DFT results

* rhombohedral sodium hexachlorozirconate in #148: rVV10 (remark: doubtful) electron effective mass m* 3.32 mₑ
* monoclinic Al$_2$As$_2$Ga$_3$N$_3$ in #5: r²SCAN electron effective mass m* 0.14 mₑ